DFT results

r2SCAN gives an O atom (bonded to 3 In and 1 Zn; 2.96 Å from the defect) at an O vacancy holding one H (charge -1; as H on metal; the missing O was bonded to 3 In; nearest metals In at 1.7 Å, In at 1.9 Å, In at 2.3 Å, Zn at 3.0 Å and In at 3.8 Å) in amorphous indium zinc oxide with an atomic In:Zn ratio of 5:1 (remark: not checked against measurements; a learned potential made the glass; it may ionize in a larger cell; metals trap two of the electrons, and in HSE06 such forms are almost never as stable as charge +1; without the cell's charged background, about 0.2 eV higher per unit of positive charge; with the core hole its sign may differ) an initial-state O 1s binding-energy shift (relative to its element's mean in the defect-free film) of -0.08 eV and an initial-state O 1s binding-energy shift (relative to the same atom without the defect) of -0.02 eV. r2SCAN gives an O atom (bonded to 2 In and 1 Ga; 3.53 Å from the defect) at interstitial H (charge -1; as H on metal; nearest metals Ga at 1.6 Å, Ga at 1.8 Å, Ga at 2.9 Å, Ga at 3.1 Å and In at 3.2 Å) in amorphous indium gallium oxide with an atomic In:Ga ratio of 1:2 (remark: not checked against measurements; a learned potential made the glass; usually not the lowest form at this charge; includes a lasting rearrangement of the glass; without the cell's charged background, about 0.2 eV higher per unit of positive charge; with the core hole its sign may differ) an initial-state O 1s binding-energy shift (relative to its element's mean in the defect-free film) of -0.31 eV and an initial-state O 1s binding-energy shift (relative to the same atom without the defect) of 0.02 eV.